DFT results

We ran r²SCAN+U+rVV10 on Ta2MoO7 [Cm] (remark: the magnetic order is undecided) and found that its net moment is 0.07 μB per atom.
We ran DFT (r2SCAN) on BaLa5Ga3 [I4/mmm] (remark: the magnetic order is undecided) and found that its net moment is 0.05 μB per atom.
We ran DFT (r2SCAN) on ZnAuF3 [P42/mmc] and found that its net moment is 0.00 μB per atom.
We ran DFT (r2SCAN) on CuHfF2 [I4/mmm] (remark: the magnetic order is undecided) and found that its net moment is 0.04 μB per atom.
When Y5Co22Al3 [Cmmm] is calculated with DFT (r2SCAN), the net moment is 0.00 μB per atom.
We ran DFT (r2SCAN) on Ca3ScAlSb4 [Pnnm] and found that its net moment is 0.00 μB per atom.
When Hf3Ta2InGaSi [P2_1/m] is calculated with DFT (r2SCAN), the net moment is 0.00 μB per atom.
When BaMn3S4 [Pbcm] is calculated with DFT (r2SCAN), the net moment is 0.00 μB per atom.
We ran DFT (r2SCAN) on Ni2Pd3Cu2Au [P4mm] and found that its net moment is 0.00 μB per atom.
We ran DFT (r2SCAN) on HfFeZn2 [R-3m] (remark: the magnetic order is undecided) and found that its net moment is 0.10 μB per atom.
We ran r²SCAN+U on Sr3CrF8 [Pmmm] and found that its net moment is 0.00 μB per atom.
When Li2FeIn2O5 [Cm] is calculated with r²SCAN+U (remark: the magnetic order is undecided), the net moment is 0.00 μB per atom.